formula  symmetry  system  method  remark  effective mass of electrons [mₑ]
FeC4O4  Ibam  -  r2SCAN+rVV10  doubtful  6.86
Ba2Sr2SnGeS8  Pm  -  r²SCAN  doubtful: two programs disagree under PBEsol  0.64
Y2C3N6  C2/m  +1.2% (001) biaxial strain  SCAN  -  0.80
Pb4CdS5  I4/mmm  -  PBEsol  -  0.24